Computed values

compound  symmetry  case  theory  remark  result
HfZrVS₆  Cm  free-standing 2D crystal, N = 2 layers  r²SCAN+D3(BJ)  doubtful  ionization energy 6.33 eV
Sc2RuIr  Fm-3m  (110) surface, 9.0 Å film  DFT-HSE06  -  work function 4.05 eV
(1 0 0) ScMn₂Al₅ surface  I4/mmm  film thickness 5.9 Å  DFT-r2SCAN  -  surface energy 1.64 J/m2
(1 0 0) Co₂PtNi₄ surface  Imm2  film thickness 5.1 Å  BEEF-vdW  -  density of states within about 0.2 eV of the Fermi level 1.494 states/eV per atom; spin polarisation near the Fermi level -76.61 %; largest spin moment on one atom 1.993 μB
(1 1 0) ordered Mg₀.₅Zn₀.₅S surface  Pmn2₁  film thickness 10.1 Å  DFT-PBEsol  -  theoretical smallest direct gap 2.742 eV
Fe₅B₂Si  I4/mcm  Ni replacing Fe (3-fold site), site fraction 1/20  PBEsol+DMFT  -  largest lasting moment of a d shell in the paramagnet 1.166 μB; largest instantaneous moment of a d shell 2.035 μB
Na₅HCl₄  I4/mmm  -  DFT-r2SCAN  -  volume 21.0 Å³/atom
WHfS₄  C2/m  -  DFT-HSE06  -  density of states within about 0.4 eV of the Fermi level 0.390 states/eV per atom
ordered K₀.₅Rb₀.₅AgO₂  Amm2  -  DFT-PBEsol  -  static dielectric constant 6.8
ZrIr  P2₁/m  neutral antisite Ir on the Zr sublattice (14-fold site), in the iridium-rich limit, using a cell of 32 atoms  DFT-r2SCAN  -  formation energy 0.71 eV
(1 0 0) TaV₂Co₅ surface  I4/mmm  film thickness 3.6 Å  DFT-r2SCAN  -  density of states within about 0.2 eV of the Fermi level 1.197 states/eV per atom
(0 0 1) TaRh₂ surface  I4₁/amd  film thickness 17.9 Å  DFT (LDA)  -  work function 5.03 eV